formula  space group  system  functional  remark  result
Hf1 O2  #29  zirconium–tantalum complex (Zr_Hf–Ta_Hf), charge 0, spin 1/2, about C1 symmetry, nucleus: O with 1 Ta at 2.02 Å, 1 Zr at 2.14 Å and 1 Hf at 2.15 Å, 2.02 Å from the atom with the most spin  DFT-HSE06  the electron may be partly the host's own  isotropic ¹⁷O HFCC 3.76 MHz; A_dip(¹⁷O) (A∥ = A_iso + 2A_dip) -2.85 MHz; ¹⁷O quadrupole coupling constant 2.48 MHz; η_EFG 0.31; Voronoi spin population of the atom 0.036 electrons; integrated s spin density inside the atomic PAW sphere -0.001 electrons
sapphire (Al₂O₃)  -  aluminum-site iridium (Ir_Al), charge +1, spin 1/2, about C3 symmetry, nucleus: O with 4 Al at 1.81 to 1.98 Å, 3.82 Å from the atom with the most spin, mean of 3 alike  DFT-HSE06  -  isotropic ¹⁷O HFCC -1.48 MHz; A_dip(¹⁷O) (A∥ = A_iso + 2A_dip) -0.63 MHz; ¹⁷O quadrupole coupling constant 2.28 MHz; η_EFG 0.43; Voronoi spin population of the atom 0.003 electrons; PAW-sphere p spin population of the atom 0.002 electrons